Computed values

| Compound | Space group | Case | Theory | Remark | Result |
|---|---|---|---|---|---|
| amorphous phase of In-Ga-Zn-O with 2:3:1 cation stoichiometry | - | In atom (bonded to 5 O at 2.05 to 2.41 Å), defect-free, quenched sample 4 | LAK on r2SCAN geometries | such values missed their lab check, which had only other elements; a learned potential made the glass; the sign means little, as η is near 1 | ¹¹⁵In nuclear quadrupole coupling constant (C_Q) -258 MHz |
| reaction cyclo[C(CH3)(NCH3)N(CH3)SiH]* → SiHN(C(CH3)(NCH3))(CH3)* on Ni/Si-terminated NiSi(010) (axes b < a < c) | - | - | r2SCAN+rVV10//rev-vdW-DF2 | the same calculation in rev-vdW-DF2 missed its lab check | activation energy from the adsorbed reactant 0.16 eV |
| the reaction MoCp(CO)2(NO)* → Mo(cyclo[CCHCHCHCH])(CO)2(NO)* + H* on Mo(321) precovered with 10.8 O per nm² | - | 1.67 nm² cell | harmonic transition-state theory on r2SCAN+rVV10//rev-vdW-DF2 | the same calculation in rev-vdW-DF2 missed its lab check on clean surfaces' barriers; the barrier may be too high, as the path starts above the reactants' lowest state; may be too fast, as any rise to the separated fragments isn't counted | log10 k$_{fwd}$ (s⁻¹) at 200 °C -7.6; log10 k$_{fwd}$ (s⁻¹) at 300 °C -4.1; log10 k$_{fwd}$ (s⁻¹) at 400 °C -1.5; log₁₀ of the reaction probability per gas-surface collision at 300 °C, without blocking by the layer 0.0 |
| hexagonal wurtzite Al$_{0.75}$Sc$_{0.25}$N with 4.17% anion-site As doping | - | stress-free, one quasi-random Al36Sc12N46As2 cell, lowest unconstrained path found for polarization reversal in 48 formula units | DFT-LDA | not checked against measurements | ferroelectric switching barrier 79.6 meV per formula unit |
| the gas-phase ligand exchange AlHF2 + AlH3 → AlH2F + AlH2F | - | - | collision-limit rate theory on PW6B95-D3(BJ)//ωB97X-D3(BJ) | not checked against measurements; no saddle was found, and the real rate may be far lower; the pair may be trapped as a complex | upper bound on log10 k$_{HPL}$ at 100 °C (k in cm³/molecule/s) -9.4; upper bound on log10 k$_{HPL}$ at 200 °C (k in cm³/molecule/s) -9.4; upper bound on log10 k$_{HPL}$ at 300 °C (k in cm³/molecule/s) -9.3; upper bound on log10 k$_{HPL}$ at 400 °C (k in cm³/molecule/s) -9.3 |
| hydroxylated (001) surface of monoclinic HfO$_2$ with 7.6 bridging OH groups per nm² | - | C atom (in C6H17HfN2O; bonded to 3 H and N; one of 2 alike) of the adsorbed product of the step O-Hf(NEtMe)3* + H2O → O-Hf(NEtMe)2(OH)* + HNEtMe (earlier: Hf(NEtMe)4 binds at O-H and loses NEtMe as HNEtMe), coverage 0.95 per nm² | r2SCAN ΔSCF on r2SCAN+rVV10 geometries | not checked against measurements; the product may have lower forms | core-level C 1s binding-energy shift relative to C bonded to 3 H and N in gaseous Hf(NEtMe)4, a mean over 4 such atoms -0.51 eV; initial-state C 1s binding energy shift vs. C bonded to 3 H and N in gas-phase Hf(NEtMe)4, mean of 4 such atoms 0.17 eV; ΔBE_final(C 1s) vs. gas-phase TEMAHf, C with 3 H and N neighbours, mean over 4 such atoms -0.68 eV |
| reaction MoF$_6$* → MoF$_5$* + F* on Si-terminated Mo$_3$Si(110) precovered with 3.0 N(CH$_3$)$_2$ per nm² | - | 1.35 nm² cell | r2SCAN+rVV10//rev-vdW-DF2 | the same calculation in rev-vdW-DF2 missed its lab check on clean surfaces' barriers; the layer rearranges into a higher form than its reference, and a lower one may exist; any barrier to entering the layer is left out | transition-state level on the energy profile, with the gas-phase reactant as zero -2.06 eV |
| α-cristobalite SiO2(101) with 4.9 single silanols per nm² | - | band of the twist of CH2 bonded to two C (the lower in wavenumber of 2 such; one mode per cell) at the reacting site after the step Ru(chd)(CO)3 → Ru(chd)(CO)2* + CO (chd = 1,3-cyclohexadiene), 1.6 nm² cell | DFT (PBEsol) | not checked against measurements; the product may have lower forms | out-of-plane IR intensity per cell 5.9 km/mol |
| chlorinated rutile TiO2(110), with 2.6 terminal Cl and 2.6 bridging Cl per nm² | - | surface Ti atom (bonded to 5 O, and to O of the adsorbate; 2.5 Å below the adsorbate-free surface's top heavy atom) beside intact adsorbed EtOH, coverage 0.87 per nm² | r2SCAN+rVV10 | - | min. Ti-O bond distance 1.91 angstrom; length of the longest titanium–oxygen bond 1.97 angstrom; Ti–O bond length to the adsorbate 2.07 angstrom |
| zero-bias MIM junction of FE HfO$_2$(111) (Pca2_1) with Ru(0001) on both sides | - | 6 cation planes thick, hcp Ru strained to fit the film, abrupt single-domain model, polarization counted from cubic fluorite, with 1/2 F added for each outermost cation at its top interface, polarized toward the top interface | RPBE on r2SCAN+rVV10 geometries | not checked against measurements | normal component of the electric field within the film (negative if directed against the polarisation) 0.5 MV/cm |
| 4H-silicon carbide | - | substitutional Ca impurity at the Si site, 4H polytype, charge 0, spin 1, on the quasi-cubic site of Si, about Cs symmetry, nucleus: C with 3 Si at 1.81 to 1.82 Å and 1 Ca at 2.23 Å, 3.72 Å from the atom with the most spin | HSE06 hybrid DFT | - | ¹³C Fermi contact term a 7.26 MHz; b(¹³C) (where A∥ = a + 2b) 7.83 MHz; spin density integrated over the atom's Voronoi cell 0.155 electrons; PAW-sphere s spin population of the atom 0.005 electrons; integrated p spin density inside the atomic PAW sphere 0.087 electrons |
| reaction Zr(cyclo[C(CH3)CHCCHCH])(MeCp)* → Zr(MeCp)* + cyclo[C(CH3)CHCCHCH]* on Al-terminated D023-ZrAl3(110) | - | - | r2SCAN+rVV10//rev-vdW-DF2 | this method puts whole depositions too far uphill; an adsorbate's ring lies on the surface, and has nearly left its metal | reaction energy for separately adsorbed reactants and products 0.30 eV |
| precursor complex for gas-phase oxidative addition, Ir(Me-amd)(CO)$_2$ + HI → IrH(Me-amd)I(CO)$_2$ | - | singlet; Me-amd: N,N'-dimethylacetamidinate | PW6B95-D3(BJ)//ωB97X-D3(BJ) | not checked against measurements | H − H(separated reactants) at 298 K -42.9 kJ mol⁻¹ |
| vapor-phase conversion of Ta(CH$_3$)Cl$_4$ and Al(CH$_3$)$_3$ into Ta(CH$_3$)$_2$Cl$_3$ and Al(CH$_3$)$_2$Cl by exchange of ligands | - | - | collision-limit rate theory on r2SCAN-D4//ωB97X-D3(BJ) | not checked against measurements; no saddle was found, and the real rate may be far lower | upper bound on log10 k$_{HPL}$ at 100 °C (k in cm³/molecule/s) -9.5; upper bound on log10 k$_{HPL}$ at 200 °C (k in cm³/molecule/s) -9.5; upper bound on log10 k$_{HPL}$ at 300 °C (k in cm³/molecule/s) -9.5; upper bound on log10 k$_{HPL}$ at 400 °C (k in cm³/molecule/s) -9.4 |
| the gas-phase dissociative ionization e⁻ + AsMe2(NEt2) → AsMe2 + NEt2⁺ (rearranged) + 2 e⁻ | - | - | CCSD(T)//ωB97X-D3(BJ) | not checked against measurements | thermodynamic energy threshold E$_{thr}$ at 0 K 7.57 eV |
| otherwise clean Ge(001)-2×1 under −3.0% in-plane strain | - | reaction SiH3* → SiH2* + H* (decomposition of an adsorbed fragment; the group's H moves to a surface Ge atom that is three or more bonds from its site, and its Si atom bonds to a surface Ge atom that is two bonds from its site) at the two atoms of one dimer (Ge-SiH3 and Ge-H), 2.41 nm² cell | rev-vdW-DF2//r2SCAN+rVV10 | r2SCAN+rVV10 missed its lab check on barriers; a lower path may exist; a state with two lone dangling bonds may have a lower, spin-polarized form | activation energy E$_a$ 1.42 eV; reverse barrier 0.90 eV |
| reaction Ir(EtCp)(CO)2* → Ir(EtCp)(CO)* + CO* on Ir(111) precovered with 5.6 CO per nm² | - | 1.61 nm² cell | harmonic transition-state theory on RPBE//rev-vdW-DF2 | any barrier to entering the layer is left out; may be too fast, as any rise to the separated fragments isn't counted | log₁₀ of the reaction probability per gas-surface collision at 300 °C, without blocking by the layer -14.0 |
| gas-phase abstraction from SiH$_3$N(CH$_3$)$_2$ by atomic oxygen to form SiH$_3$N(CH$_2$)(CH$_3$) and OH | - | - | ωB97X-D3(BJ) | - | change in entropy from reactants to products at 298 K and 1 bar 34.4 J/(mol K); zero-point energy difference (products minus reactants) -14.5 kJ mol⁻¹ |
| layered La-doped Pca2₁ HfO$_2$, La on 6.25% of cation sites filling adjacent cation planes ⊥ b in turn, with compensating vacancies on 1.56% of O sites | - | stress-free, Hf30La2O63 cell | HSE06 hybrid DFT | not checked against measurements | orientationally averaged ε$_∞$ 4.39 |
| SiH$_2$Cl$_2$* → SiH$_2$Cl* + Cl* on Rh(100) | - | - | RPBE//rev-vdW-DF2 | it probably has a faster way to split; no saddle was found on the path; a reactant or product has no intact minimum; further bonds break past the saddle; the reactant is unbound in this method, so this means little | maximum energy along the proposed reaction path, relative to the adsorbed reactant 0.00 eV |
| elementary step AlH* → Al* + H* on the Al-terminated (10$\bar{1}$1) surface of Ni$_2$Al$_3$ | - | - | optB88-vdW//rev-vdW-DF2 | the same calculation in rev-vdW-DF2 missed its lab check | activation energy from the adsorbed reactant 0.50 eV |
| Ni3Si | Pm-3m | Na on Si's site, rich limits set by the pure elements or spontaneous vacancies, ignoring other compounds | RPBE on r2SCAN geometries | not checked against measurements | defect formation energy of dissolved Na, Ni-rich chemical potentials, bulk Na reference 2.18 eV; defect formation energy of dissolved Na, Si-rich chemical potentials, bulk Na reference 3.88 eV |
| [SrBr(H$_2$O)$_7$]+ (solvent: water) | - | square antiprismatic, singlet | B3LYP-D4/C-PCM with 12 explicit outer waters | - | ⟨d(Sr–Br)⟩ 3.436 angstrom; mean Sr–O(H2O) bond length 2.651 angstrom; number of hydrogen bonds donated to outer-sphere water molecules 12; number of H-bonds accepted by the solute from the outer waters 6 |
| In-Ga-O in the amorphous phase (In:Ga at. ratio 1:2) | - | O atom (bonded to 2 In and 2 Ga; 2.90 Å from the defect) at an O vacancy (charge 0; the missing O was bonded to 3 Ga; nearest metals Ga at 1.5 Å, Ga at 1.5 Å, Ga at 2.4 Å, Ga at 3.0 Å and Ga at 3.0 Å) | r2SCAN meta-GGA | such values missed their lab check; a learned potential made the glass | nuclear quadrupole coupling constant C_Q of ¹⁷O 0.98 MHz; electric-field-gradient (EFG) asymmetry η 0.30 |
| added Rh atom in a-Nb$_2$O$_5$ | - | charge 0, mean over cells | HSE06 on r2SCAN geometries | not checked against measurements; a learned potential made the glass | overall barrier to travel 10 Å from the most stable position 1.28 eV |
| CpH* on Al-terminated NiAl(100) | - | - | detailed balance with unit sticking on r2SCAN+rVV10//rev-vdW-DF2 | the same calculation in rev-vdW-DF2 missed its lab check on binding energies | common logarithm of the desorption rate coefficient k$_{des}$ in s⁻¹ at 200 °C -11.1; common logarithm of the desorption rate coefficient k$_{des}$ in s⁻¹ at 300 °C -5.9; common logarithm of the desorption rate coefficient k$_{des}$ in s⁻¹ at 400 °C -2.3 |
| GeS$_2$ in non-crystalline form | - | reaction S-S + HCl → S-Cl + H-S of one molecule with one S-S bond, at one 2.06 Å bond picked as typical, with the attacked S bonded to 1 S and 1 Ge, and the leaving S to 1 S and 1 Ge at an angle of 94° to the bond | PBE0-D3(BJ) on r2SCAN+rVV10 geometries | a learned potential made the glass | calculated HOMO–LUMO gap at Γ of the initial molecule-free cell 2.73 eV; calculated reactant-state energy gap of the cell at the Gamma point (molecule alongside) 2.73 eV; calculated Γ-point band gap of the cell at the transition state 2.75 eV; calculated Γ–Γ gap of the periodic cell in the product configuration 2.71 eV |
| Ru | P63/mmc | Al-O pair (Al on Ru's site and interstitial O), 96-site supercell, 1.75 Å apart, sharing no host neighbours, O beside 3 Ru | r2SCAN meta-GGA | not checked against measurements | pair binding energy (positive when binding is favorable) 0.892 eV |
| the gas-phase dissociation MgPhCl⁻ → MgCl⁻ + Ph | - | - | ωB97M-V//ωB97X-D3(BJ) | not checked against measurements | ΔE$_{diss}$(0 K) 2.23 eV |
| Mg_Ga near the a-SiO$_2$/a-InGaZnO$_4$ interface | - | 2.7 Å into the amorphous InGaZnO4 from interface 1 | r2SCAN meta-GGA | one site in one model; a metastable level in HSE06; the glass itself may hold the carrier; involves a charge at which the stack's own anions bond to each other; the same calculation in HSE06 missed its lab check | E(+1/0) − E$_V$, with E$_V$ of amorphous InGaZnO$_4$ 0.33 eV |
| equilibrium [Ru(C$_2$H$_7$NO)(H$_2$O)$_4$]²⁺ + H$_2$O ⇌ [Ru(C$_2$H$_7$NO)(OH)(H$_2$O)$_4$]⁺ + H⁺ in aqueous solution | - | ligand, in any protonation state: ethanolamine | r2SCAN-D4/SMD//B3LYP-D4 with no outer waters and a literature proton hydration energy | the same calculation in ωB97M-V/SMD missed its lab check; the method's mean absolute error on like measurements is 4.0 log units | −log K$_a$ at 25 °C 10.0 |
| ZrSiO$_4$ in non-crystalline form | - | reaction Si-O + H2 → Si-H + H-O of one molecule with one Si-O bond, lowest found in a search over such bonds | r2SCAN on r2SCAN+rVV10 geometries | barely checked against measurements; a learned potential made the glass; probably about 0.2 eV too low, to judge by coupled cluster on molecules; the search is unsure in glasses with a metal; the attacked bond doesn't fully break | TS energy (relative to the isolated molecule and bare glass) 1.46 eV |